DFT results

crystal & system & theory & remark & result \\
\hline
clean W(110) & reaction HfCp2Cl2 → Hf(C5H5)2Cl* + Cl* (HfCp2Cl2 = dichlorobis(cyclopentadienyl)hafnium) at a full inhibitor layer of (dimethylamino)trimethylsilane (bound by SiMe3(NMe2) → SiC5H14N* + ½ H2; 2.0 per nm²), less one molecule per cell,, 10 Pa gas pressure, 1.48 nm² cell & transition-state theory on rev-vdW-DF2//r2SCAN+rVV10 & not checked against measurements; with estimated vibrations & log10 of the forward rate per site in s⁻¹ at 250 °C, ignoring the reverse reaction 4.1 \\
amorphous Al2O3 with 7.2 OH per nm² & reaction PCl3 → PCl2(HO)* + Cl* (in which its P-Cl bond parts, with what it took from the surface in brackets), 1.11 nm² cell, gas at 10 Pa & transition-state theory on HSE06-D3(BJ)//r2SCAN+rVV10 & r2SCAN+rVV10 missed its lab check on sticking probabilities; includes a surface proton's move; no saddle was found; one patch of a glass that a learned potential made; the slab has a lower form & log10 of the forward rate per site in s⁻¹ at 250 °C, ignoring the reverse reaction 4.3 \\
clean Co(0001) & reaction MoO2Cl2 → MoO2Cl* + Cl* at a full inhibitor layer of ethanol (bound by EtOH → C2H5O* + ½ H2; 5.4 per nm²), less one molecule per cell,, 10 Pa gas pressure, 1.47 nm² cell & transition-state theory on rev-vdW-DF2//r2SCAN+rVV10 & not checked against measurements; a higher saddle may lie on the way; the reference layer relaxed to a lower form; with estimated vibrations & log10 of the forward rate per site in s⁻¹ at 400 °C, ignoring the reverse reaction 4.2 \\
bare Ru(0001) & reaction HfI4 → HfI3* + I* at a full inhibitor layer of acetylacetone (enol) (bound by Hacac → C5H7O2* + ½ H2; 2.5 per nm²), 1.57 nm² cell, gas at 10 Pa & transition-state theory on r2SCAN+rVV10 & not checked against measurements; from a constrained structure, not a true saddle; the inhibitors move aside, over an unknown barrier; with estimated vibrations & log10 of the forward rate per site in s⁻¹ at 250 °C, ignoring the reverse reaction 3.9 \\